Q: What does r2SCAN give for Fe2Li10N7 (space group P1, No. 1)?
A: The ΔH_f is -0.45 eV atom⁻¹.

Task: estimate the PBE result for VTi2Te (space group P4_2/mmc, No. 131).
Answer: ΔH_f -0.25 eV atom⁻¹

Task: estimate the r2SCAN result for AlB3O6 (space group C2, No. 5).
Answer: r2SCAN electronic dielectric constant 2.44

Q: What does r2SCAN give for Ni3Pt (space group R-3m)?
A: The maximum on-site magnetic moment is 0.94 μB, the magnetization is 0.68 T, the magnitude of the spin polarisation of the Fermi-level density of states is 71 % and the lowest energy among non-FM spin configurations, referenced to FM is 28 meV per magnetic atom.
As measured, Ni0.75Pt0.25 (alloy) has a saturation moment per atom of 0.44 μB.

Q: What does r2SCAN+rVV10 give for Re3Se2Br5 (space group R3, No. 146)?
A: The magnetization M is 0.00 Bohr magnetons per atom.

Q: What does r2SCAN+rVV10 give for HfBeRb2O4 (space group I-4, No. 82)?
A: The volume is 16.1 Å³/atom.

Task: estimate the r2SCAN result for EuSi (space group Cmcm, No. 63).
Answer: modulus of rigidity (G) 37.7 GPa and modulus of elasticity 92 GPa

Task: estimate the r2SCAN+rVV10 result for CuTeCl (space group C2).
Answer: volume 27.1 Å³/atom